Computed values

- monoclinic NbTi2Te6 (C2/m): rVV10 density of states within about 0.4 eV of the Fermi level 0.637 states/eV per atom
- IrRh2NiAl4 (R-3m), neutral Ni-on-Ir antisite, 32-atom cell: r²SCAN density of states within about 0.4 eV of the Fermi level 0.474 states/eV per atom